{"compound": "PbGeO4(011) surface", "space_group": "P2/c", "method": "r²SCAN", "specific surface energy [J m-2]": 1.01}
{"compound": "Ba2CuSb", "space_group": "Fm-3m", "method": "HSE06", "calculated Eg [eV]": 0.61}